{"compound": "BaSr2RhO5", "space_group": "Immm", "system": "(010) surface, 8.9 Å film", "method": "r2SCAN", "electronic DOS in a window of about ±0.2 eV centered on the Fermi energy [states/eV per atom]": 0.145, "spin polarization near the Fermi level [%]": -95.03, "maximum site-projected spin moment [μ_B]": 0.705}
{"compound": "ordered Ga₀.₅Al₀.₅P₀.₇₅As₀.₂₅", "space_group": "P3m1, no. 156", "system": "(112̄0) facet, 5.8 Å thin film", "method": "r2SCAN", "conduction band minimum below the vacuum level [eV]": 4.46}
{"compound": "MgPdGa intermetallic", "space_group": "Pnma, no. 62", "system": "(010) facet, 4.2 Å thin film", "method": "PBEsol", "work function Φ [eV]": 4.10}
{"compound": "K₂FeC₄O₄", "space_group": "Fddd, no. 70", "system": "substitutional ruthenium impurity at the iron site, on 1 of 4 sublattice sites", "method": "DD-PBE0", "calculated max. energy gap near EF [eV]": 5.567, "calculated occupied-unoccupied gap [eV]": 5.567}
{"compound": "InNiSn intermetallic", "space_group": "F4̄3m, no. 216", "system": "substitutional cobalt impurity at the nickel site, on 1 of 8 sublattice sites", "method": "r2SCAN", "electronic DOS in a window of about ±0.4 eV centered on the Fermi energy [states/eV per atom]": 0.405}
{"compound": "VPd₆Cu₅ intermetallic", "space_group": "Cmmm, no. 65", "system": "(010) facet, 17.5 Å thin film", "method": "HSE06", "remark": "doubtful: it includes the strain energy of another functional's geometry", "surface energy σ [J/m²]": 1.38}
{"compound": "In₄Al₂As₅Sb", "space_group": "P3m1, no. 156", "system": "neutral interstitial antimony, 36-atom simulation cell", "method": "HSE06", "calculated occupied-unoccupied gap [eV]": 0.000}
{"compound": "Hg₂OCl", "space_group": "P1̄, no. 2", "system": "substitutional indium impurity at the mercury site (2-fold site), on 1 of 16 sublattice sites", "method": "HSE06", "calculated max. energy gap near EF [eV]": 2.400, "calculated occupied-unoccupied gap [eV]": 0.000}
{"compound": "palladium silver fluoride PdAgF₄", "space_group": "P2₁/c, no. 14", "system": "(001) facet, 11.2 Å thin film", "method": "HLE17", "ionization energy [eV]": 9.03}
{"compound": "copper aluminum telluride Cu₃AlTe₄", "space_group": "I4̄2m, no. 121", "method": "LDA", "calculated band gap [eV]": 0.00}
{"compound": "In2SnTeO8", "space_group": "Cmmm", "method": "r2SCAN+D3(BJ)-ATM", "me* [m_0]": 0.23}
{"compound": "HgCd₂ intermetallic", "space_group": "I4/mmm, no. 139", "system": "(001) facet, 17.3 Å thin film", "method": "r2SCAN+rVV10", "calculated band gap [eV]": 0.00}